SnPtS2Se2 (Pm), sheet, 2 layers by LDA => harmonic average of the effective mass of holes over crystal directions 0.440 m_0